[r2SCAN] Cd1 Mn1 Se2 (space group Cm, monoclinic), -0.8% biaxial strain in the (001) plane: magnetic moment = 0.00 μB per atom
[HSE06] MgIn3 (space group Pm-3m) (remark: doubtful): Fermi velocity averaged over the Fermi surface = 14.94 10⁵ m/s
[r2SCAN+D3(BJ)] C5 N4 (space group R3c, rhombohedral): optical absorption threshold at 10 per micron = 6.425 eV, reflectance at 589 nm = 7.657 %, 589 nm refractive index = 1.765, k (589 nm) = 0.000, 193 nm refractive index = 2.677, k (193 nm) = 0.143
[LC-ωPBE] Ba1 Ca1 Hg1 P2 (space group P1, triclinic), P1 order with 64% unlike pairs (remark: doubtful: it includes the strain energy of another functional's geometry): relative energy vs. Cmc21 ordering = 89.48 meV/atom
[PET-MAD-S 1.6 (machine-learned potential)] rock-salt tantalum carbide: polycrystalline longitudinal sound velocity = 5.544 km s⁻¹, S-wave velocity of the polycrystalline material = 3.124 km s⁻¹, θD from the mean sound velocity = 463.9 K [lab value: Debye temperature = 573 K (from elastic constants, per gram-atom basis, average or preferred value)]
[r2SCAN] A15-type V3Ge, +1.12% shear strain between [001] and [110]: average nearest-neighbor distance = 2.438 Å, shortest bond length from Ge to its first coordination sphere = 2.647 Å, longest Ge bond length in the first coordination shell = 2.649 Å
[mBJ] La1 Se2 Tl1 (space group R-3m, rhombohedral) (remark: doubtful): average electron effective mass = 4.10 mₑ
[r2SCAN] Ge4 Mn2 Sc1 (space group I4/mmm, tetragonal): a = 6.536 Å, lattice parameter c = 5.418 Å, mean distance d_avg of the 9 nearest atoms from the Ge site = 2.733 Å
[r2SCAN] Sn1 Ta1 Ti2 (space group P42/mmc, tetragonal): electronic density of states near the Fermi level (within about 0.2 eV) = 1.553 states/eV per atom
[LDA] Hf2 S2 Se4 W1 (space group Cm, monoclinic) (remark: doubtful: it includes the strain energy of another functional's geometry): ΔEf = -1.06 eV atom⁻¹
[PBEsol] calcium selenite (space group P21/c, monoclinic): calculated density = 3.955 g/cc, average nearest-neighbor distance = 1.847 Å, a = 6.365 Å, b = 6.771 Å, lattice parameter c = 8.093 Å, lattice angle β of the conventional cell = 126.5 °
[B3PW91] Bi2 Ca1 Hf1 O6 (space group P-6m2, hexagonal): calculated min. direct gap = 2.237 eV, median optical transition energy = 7.708 eV
[r2SCAN+D4] C8H8N2O2 (space group C2/c, monoclinic), at 1.5 GPa: calculated electronic band gap = 2.53 eV
[r2SCAN] Ga1 O6 Sc1 W1 (space group P-31c, trigonal): ΔEf = -2.65 eV atom⁻¹
[MACE-MPA-0 (machine-learned potential)] V3Mn4Ge (space group R-3m): C44 = 123.0 GPa, Poisson's ratio from the Hill-averaged bulk and shear moduli = 0.299, polycrystalline longitudinal sound velocity = 7.058 km s⁻¹, S-wave velocity of the polycrystalline material = 3.776 km s⁻¹, θD from the mean sound velocity = 549.1 K
[PBEsol] Br6 K2 Li1 Sc1 (space group P4/mcc, tetragonal): average electron effective mass = 2.30 mₑ
[PBEsol] Ca1 F4 Sr1 (space group P4/mmm, tetragonal) (remark: doubtful): hole effective mass mh* harmonically averaged over directions = 3.119 mₑ
[r2SCAN] Co3 Cu2 Ti2 (space group R3m, rhombohedral): calculated density = 7.470 g/cc, average nearest-neighbor distance = 2.569 Å, a = 2.639 Å, lattice parameter c = 44.17 Å, mean distance d_avg of the 12 nearest atoms from the Cu site = 2.615 Å
[rSCAN] Co2 Cu1 Ga1 Te4 (space group I-42m, tetragonal) (remark: not the ground state; doubtful: it includes the strain energy of another functional's geometry): ΔEf = 0.00 eV atom⁻¹
[PBEsol] InPbTe2 (space group P4/mmm), on the lattice of InGeTe2: electronic density of states near the Fermi level (within about 0.2 eV) = 0.373 states/eV per atom, Fermi velocity averaged over the Fermi surface = 6.589 10⁵ m/s
[MACE-MPA-0 (machine-learned potential)] As1 Bi2 P1 Sc4 (space group P2/m, monoclinic), -1% biaxial strain in the (010) plane: mean atomic volume = 22.8 A^3/atom
[r2SCAN] Pd5AuBi4 (space group Immm), +1.5% shear strain between [010] and [001]: electronic density of states near the Fermi level (within about 0.2 eV) = 0.445 states/eV per atom, strain energy = 0.219 meV/atom, τ = 0.218 GPa
[r2SCAN] Cu2 Ga1 S4 V1 (space group I-4, tetragonal): magnetic moment = 0.25 μB per atom
[PET-OMat-S (machine-learned potential)] Cu4 Nb1 (space group R-3m, rhombohedral): minimum optical phonon frequency ω_min at the Γ point (imaginary modes negative) = 67.89 cm⁻¹